First-principles data

PBE+D3(BJ) run on Ca2CdSnH8 (P4mm) finished: E_f = -0.1 eV/atom